Within PBE+D3(BJ), monoclinic MoW3S3Se5 (Cm, No. 8) ((100) biaxial strain, ε = -0.8%) is found to have a mean atomic volume of 18.7 Å3/atom. Within GFN1-xTB (tight binding), Ge3C (P-4m2) is found to have a mean atomic volume of 18.3 Å3/atom.